| compound | system | theory | remark | ΔE_el for the reaction [eV] | reaction free energy at 200 °C with each gas at 1 bar [eV] | reaction free energy at 300 °C with each gas at 1 bar [eV] | reaction free energy at 400 °C with each gas at 1 bar [eV] |
|---|---|---|---|---|---|---|---|
| reaction MoO2(acac)2(g) + 6 SiH(CH3)3(g) → Mo(s) + 5 Si(CH3)3(OH)(g) + 3 CHCCCH(g) + SiO(g) + 7 H2(g) + CH4(g) | acac: acetylacetonate | optB88-vdW//rev-vdW-DF2 | this method missed its lab check, putting depositions too far uphill | 12.62 | 4.33 | 2.88 | 1.39 |
| reaction Pt(CH3)2(cod)(g) + 10 (CH3)2NNH2(g) → Pt(s) + 10 CH3NCH2(g) + 10 HCN(g) + 19 H2(g) | cod: 1,5-cyclooctadiene | RPBE//rev-vdW-DF2 | this method missed its lab check, putting depositions too far uphill | 14.82 | -9.81 | -13.84 | -17.93 |
| reaction Ni(acac)2(g) + 1/2 Si2Cl6(g) + 9/2 H2(g) → NiSi(s) + 2 CH2CHCHCCH2(g) + 3 HCl(g) + 4 H2O(g) | acac: acetylacetonate | optB88-vdW//rev-vdW-DF2 | this method missed its lab check, putting depositions too far uphill | 4.83 | 2.15 | 1.56 | 0.98 |
| reaction Ni(acac)2(g) + 21/5 chd(g) → Ni(s) + 21/5 C6H6(g) + 3 C2H4(g) + 4 CO(g) + 26/5 H2(g) | acac: acetylacetonate, chd: 1,3-cyclohexadiene | RPBE//rev-vdW-DF2 | this method missed its lab check, putting depositions too far uphill | 4.19 | -4.82 | -6.38 | -7.94 |
| reaction 1/3 [CuCl]3(g) + 1/2 HCHO(g) → Cu(s) + 1/2 CO(g) + HCl(g) | - | optB88-vdW//rev-vdW-DF2 | this method missed its lab check, putting depositions too far uphill | 0.01 | -0.43 | -0.51 | -0.59 |
| reaction Co(EtCp)2(g) + Si2Cl6(g) + 8 H2(g) → CoSi2(s) + 7 C2H4(g) + 6 HCl(g) | - | optB88-vdW//rev-vdW-DF2 | this method missed its lab check, putting depositions too far uphill | 5.16 | 2.58 | 1.95 | 1.34 |
| Mo(CO)6(g) + 6 SiH2I2(g) → MoSi2(s) + 4 SiHI3(g) + 6 CO(g) + 4 H2(g) | - | r2SCAN+rVV10//rev-vdW-DF2 | this method missed its lab check, putting depositions too far uphill | 3.44 | -1.07 | -1.92 | -2.77 |
| the reaction WCl6(g) + 3 HCHO(g) → W(s) + 3 CO(g) + 6 HCl(g) | - | RPBE//rev-vdW-DF2 | this method missed its lab check, putting depositions too far uphill | 1.80 | -2.07 | -2.77 | -3.47 |
| reaction Ni(CH2CHCH2)Cp(g) + 5/2 SiH2Cl2(g) → NiSi2(s) + CpH(g) + 1/2 SiCl2(g) + 3/2 C2H2(g) + H2(g) + 4 HCl(g) | - | rev-vdW-DF2 | this method missed its lab check, putting depositions too far uphill | 5.39 | 2.18 | 1.58 | 0.98 |
| net deposition reaction 5Mo(CO)6(g) + 6SiH3Cl(g) = Mo5Si3(s) + 3SiCl2(g) + 30CO(g) + 9H2(g) | - | RPBE//rev-vdW-DF2 | this method missed its lab check, putting depositions too far uphill | 23.50 | 1.07 | -3.17 | -7.37 |